1. monoclinic yttrium orthoniobate, Hf_{Y} defect, site fraction 1/8: PBEsol (remark: doubtful: two programs disagree under PBEsol) energy of substitution 1.9 eV